Computed values

gaseous TaF5(thf), name: pentafluoro(tetrahydrofuran)tantalum
functional: G0W0@ωB97X-D3(BJ)//ωB97X-D3(BJ)
remark: not checked against measurements
EB of occupied level 7 (numbered from the HOMO, degenerate levels grouped): 14.5 eV
EB of occupied level 8 (numbered from the HOMO, degenerate levels grouped): 15.0 eV
EB of occupied level 9 (numbered from the HOMO, degenerate levels grouped): 15.1 eV
EB of occupied level 10 (numbered from the HOMO, degenerate levels grouped): 15.5 eV
EB of occupied level 11 (numbered from the HOMO, degenerate levels grouped): 16.1 eV
EB of occupied level 12 (numbered from the HOMO, degenerate levels grouped): 16.2 eV

hafnon (HfSiO4), La–P defect pair (La_Hf–P_Si), charge +1, spin 1/2, about C2v symmetry, nucleus: Si with 4 O at 1.61 to 1.62 Å, 1.62 Å from the atom with the most spin
functional: HSE06
N↑ − N↓ in the atom's Voronoi cell: -0.011 electrons
s contribution to the site's PAW-sphere spin magnetisation: -0.002 electrons
p-orbital spin population in the atom's PAW sphere: -0.005 electrons
integrated d spin density inside the atomic PAW sphere: -0.005 electrons

SiCl4* ⟶ SiCl3* + Cl* on a 10.1 nm⁻² Pt-precovered, Si-terminated PtSi(011) surface (b < a < c), cell cross-section 1.58 nm^2
functional: RPBE//rev-vdW-DF2
remark: not checked against measurements; the surface itself rearranges; an adsorbed state may be short-lived
ΔE of reaction with adsorbates at infinite separation: -1.38 eV

Cu in bcc Ta at the Σ = 3 symmetric tilt boundary, GB plane (111), rotation axis [1-10], Γ = 1/0.76 atoms/nm²
functional: r²SCAN
remark: only its sign was checked against measurements; the host has moments that may be an artifact
solute-induced change in the work of separation per solute atom in the Rice-Wang model, solute staying where cleavage leaves it (negative = embrittling): 0.33 eV
ΔW_sep per unit area, no solute redistribution after cleavage: 0.07 J/m^2

amorphous In-Ga-Zn oxide (In:Ga:Zn = 4:1:1), In atom (bonded to 5 O; 2.68 Å from the defect) at an O vacancy (charge 0; the missing O was bonded to 4 In; nearest metals In at 1.8 Å, In at 2.0 Å, In at 2.4 Å, In at 2.7 Å and In at 3.6 Å)
functional: HSE06 on r²SCAN geometries
remark: such values missed their lab check, which had only other elements; a learned potential made the glass; it may ionize in a larger cell
¹¹⁵In NMR quadrupolar coupling parameter C_Q: 332 MHz

a-InGaO (In:Ga = 1:1), Ga atom (bonded to 5 O; to 4 O without the defect; 3.68 Å from the defect) at an O vacancy holding one H (charge -1; as H on metal; the missing O was bonded to 3 In and 1 Ga; nearest metals Ga at 1.9 Å, In at 2.4 Å, In at 2.6 Å, In at 2.7 Å and In at 3.1 Å)
functional: HSE06 on r²SCAN geometries
remark: such values missed their lab check; a learned potential made the glass; it may ionize in a larger cell; metals trap two of the electrons, and in HSE06 such forms are almost never as stable as charge +1; includes a lasting rearrangement of the glass; the sign means little, as η is near 1
gallium-71 quadrupolar coupling C_Q: 18.8 MHz

rutile SnO2 (P42/mnm), vacancy of Sn, net spin 1 μB at charge -1 and 2 μB at charge -2, in a metastable form at charge -1
functional: HSE06
remark: may be a broken-symmetry spin state; one charge is never the lowest (negative U)
E(-/2-) - E_VBM: 1.65 eV
E_CBM - E(-/2-): 1.21 eV

cubic Ni (Fm-3m, No. 225), unsupported (111) film with a thickness of 2.2 nm, made, 11-layer slab at 300 K, current in the [1-21] direction
functional: RPBE on rescaled PBEsol geometries
remark: not checked against measurements
ballistic conductance per unit width G/W: 42.3 G₀/nm
ballistic conductance per unit cross-sectional area: 1.45 ×10¹⁵ S/m²
conductance per unit cross section relative to bulk in the ballistic limit: 0.838
conductivity ratio σ/σ_bulk assuming equal, constant relaxation times: 0.838
majority-spin ballistic conductance fraction G_maj/(G_maj + G_min): 32 %

LiAl (Fd-3m), rearranged defect that replaces one Al with N
functional: PBEsol + defect scattering theory
remark: not checked against measurements
dilute-limit defect resistivity per at.%: 138 μΩ cm per at.%

LaF3(0001), ligand transfer F* + HI → I* + HF, which hands I to a top La atom (originally bonded to 9 F), 1.33 nm^2 surface supercell
functional: transition-state theory on HSE06-D3(BJ)//r²SCAN+rVV10
remark: r2SCAN+rVV10 missed its lab check on barriers; a higher saddle may lie on the way; a lower path may exist; other bonds change too; the products lie above the transition state; the saddle may be that of another motion
log10 k (k in s⁻¹) at 150 °C, starting from the adsorbed state: 11.6
log10 k (k in s⁻¹) at 250 °C, starting from the adsorbed state: 11.7
log10 k (k in s⁻¹) at 350 °C, starting from the adsorbed state: 11.8

In-Ga-Zn oxide (amorphous, 1:3:6 metal atomic ratio), O atom (bonded to 1 Ga and 2 Zn; 2.77 Å from the defect) at an O vacancy (charge +2; the missing O was bonded to 1 Ga and 2 Zn; nearest metals Zn at 2.3 Å, Zn at 2.4 Å, Ga at 2.5 Å, Zn at 2.9 Å and Ga at 3.0 Å)
functional: LAK on r²SCAN geometries
remark: such values missed their lab check; a learned potential made the glass
¹⁷O QCC (C_Q): 4.74 MHz

m-ZrO2, Sc replacing Zr (Sc_Zr), total spin moment of 2 μB in the +1 charge state and 1 μB in the 0 charge state, with a metastable structure in the 0 charge state
functional: DD-r²SCAN
remark: the same atoms are lower as another defect; the carrier changes its orbital on the way; the host also self-traps holes; from an extrapolated curve; such barriers missed their lab check, and real ones can be far lower
classical barrier for hole capture at charge state 0 (configuration-coordinate diagram): 0.02 eV
nonradiative hole capture barrier in the Marcus approximation, charge state 0 before capture: 0.03 eV

wurtzite AlN (P63mc), Ge on Al's site next to Zr on Al's site, charge -1, spin 1/2, about Cs symmetry, nucleus: Al with 4 N at 1.88 to 1.90 Å, 5.3 Å from the atom with the most spin, mean of 2 alike
functional: PBEsol on HSE06 geometries
remark: the isotropic part lacks core polarization
²⁷Al isotropic hyperfine coupling constant: 9.76 MHz
axial part b of the aluminum-27 hyperfine interaction (A∥ = A_iso + 2b): 0.60 MHz

bare Cu(110), reaction SiH2Cl2 → SiH2Cl* + Cl* (dissociative adsorption), 1.08 nm² cell
functional: RPBE//r²SCAN+rVV10
remark: r2SCAN+rVV10 missed its lab check on barriers; a lower path may exist; other bonds change too
barrier for the reverse reaction: 1.00 eV

a-InGaO (In:Ga = 3:1), O atom (bonded to 2 In and 1 Ga at 1.90 to 2.18 Å), quenched sample no. 7, free of defects
functional: r²SCAN
remark: such values missed their lab check; a learned potential made the glass
¹⁷O QCC (C_Q): 4.51 MHz
EFG tensor asymmetry: 0.55

interstitial Si near the interface of SiO2 on Si(001) (model 3), depth 5.4 Å in Si (interface 1), bonded to 4 Si in charge state +2 and to 4 Si in charge state -1
functional: HSE06
remark: one site in one model; the defect moves or rebonds away from this site
net spin magnetic moment in charge state 0: 0.00 μB
closest-neighbor bond length of the Si atom, to another Si, charge state 0: 2.314 Å
Q(Si) from IAO analysis, charge state 0: -0.09 e

O vacancy with added N near the Al2O3/Ge(001) interface, a-Al2O3, 0.4 Å from interface 1 = upper Ge(001) surface in contact with Al2O3
functional: HISS
remark: one site in one model; not checked against measurements
passivation reaction energy ΔEr (products minus reactants, N2 molecules as the atom reservoir, EF at mid-gap of Ge): -0.08 eV
NH3 passivation energy E_pass with 3/2 H2 evolved (EF = Ev + Eg/2 of Ge, exothermic if negative): 1.14 eV

a-InZnO (In:Zn = 1:1), O atom (bonded to 2 In and 2 Zn at 1.99 to 2.20 Å), quenched sample no. 6, free of defects
functional: HSE06 on r²SCAN geometries
remark: such values missed their lab check; a learned potential made the glass
¹⁷O QCC (C_Q): 1.88 MHz

Al(CH3)2Cl* → Al(CH3)Cl* + CH3* on the (110) face of CoAl, Al/Co-terminated, with 6.6 CO nm⁻² preadsorbed, cell cross-section 0.91 nm^2
functional: harmonic transition-state theory on r²SCAN+rVV10//rev-vdW-DF2
remark: the same calculation in rev-vdW-DF2 missed its lab check on clean surfaces' barriers; the saddle has no imaginary mode on a rigid slab; the layer rearranges into a higher form than its reference, and a lower one may exist; the slab's lower magnetic state isn't used; may be too fast, as any rise to the separated fragments isn't counted
decadic logarithm of the forward rate coefficient in s⁻¹ at 200 °C: 11.1
decadic logarithm of the forward rate coefficient in s⁻¹ at 300 °C: 11.1
decadic logarithm of the forward rate coefficient in s⁻¹ at 400 °C: 11.1
log10 of the probability of reaction per impinging gas molecule at 300 °C, provided the layer does not block it: 0.0

first intermediate in the aqueous cleavage of the Si-Si bond of Si(SiH3)F2-SiH3 (a cluster model of silicon) by OH⁻, 2 further explicit waters, etchant at 1 mol/L, associative path; at this point: adduct
functional: B3LYP-D4/C-PCM
interatomic distance r(Si-Si) for the bond to the departing group: 2.357 Å
new Si–O bond length: 1.700 Å
entering group–reaction centre–leaving group bond angle: 119 °

V_O–N complex near the o-Hf0.5Zr0.5O2(100)/a-Al2O3 interface, 0.7 Å into the a-Al2O3 from interface 1
functional: TASK
remark: one site in one model; the glass itself may hold the carrier; the passivant doesn't stay bonded at the defect; the defect moves or rebonds away from this site; includes a wider rearrangement of the stack; the same calculation in HSE06 missed its lab check
Et − EV (+4/+2, o-Hf0.5Zr0.5O2): 0.69 eV

cubic Y2O3, Sb replacing Y (Sb_Y), Y site in a shell of 6 O, mean radius 2.28 Å, charge states -2 and -3 with net moments of 0 μB and 1 μB respectively
functional: DD-r²SCAN
remark: a lower electronic state was found; it has rearranged away from the named sites; one charge is never the lowest (negative U); one vibration describes it poorly; the host also self-traps holes; from an extrapolated curve; such barriers missed their lab check, and real ones can be far lower
nonradiative hole capture barrier in the Marcus approximation, charge state -3 before capture: 2.06 eV

gaseous Ta(NtBu)(NEt2)2, name: (tert-butylimido)bis(diethylamido)tantalum
functional: binary-encounter-Bethe (BEB) theory on G0W0 levels//ωB97X-D3(BJ)
remark: not checked against measurements
electron-impact total ionization cross section (TICS) at 8 eV: 0.367 Å²
electron-impact total ionization cross section (TICS) at 10 eV: 1.88 Å²
electron-impact total ionization cross section (TICS) at 12 eV: 3.78 Å²
electron-impact total ionization cross section (TICS) at 15 eV: 9.09 Å²
electron-impact total ionization cross section (TICS) at 20 eV: 20.2 Å²
electron-impact total ionization cross section (TICS) at 30 eV: 35.7 Å²

B4 ZnO, Pd replacing Zn (Pd_Zn), ground-state configuration in each charge state
functional: HSE06
remark: not checked against measurements
lowest principal value of the elastic dipole tensor for q = -1, EF = E_VBM (positive = expansive): 3.7 eV
P2 (principal elastic dipole components ordered P1 ≤ P2 ≤ P3, positive = expansive), q = -1, EF = E_VBM: 4.7 eV
largest eigenvalue of the defect force-dipole tensor at charge -1, with the Fermi level at the valence band edge (positive when the defect expands the lattice): 8.0 eV